hafnium disilicide (Cmcm), C49 (axes c < a < b), relaxed uniaxial tension in the [010] direction by DFT (r2SCAN) (remark: not checked against measurements) → critical engineering strain εc at peak tensile stress 20 %
AlCTi2 (P63/mmc), MAX phase, [0001] uniaxial tension, transverse stresses relaxed by DFT (PBEsol) (remark: not checked against measurements) → critical engineering strain εc at peak tensile stress 22.5 %
trimolybdenum silicide (Pm-3n), structure type Cr3Si, tensile axis ∥ [111], other σij = 0 by DFT (PBEsol) (remark: not checked against measurements) → critical engineering strain εc at peak tensile stress 20 %
nickel monogermanide (Pnma), MnP-type, b < a < c, uniaxial tension along [100], all other stress components relaxed by RPBE (remark: not checked against measurements) → critical engineering strain εc at peak tensile stress 25 %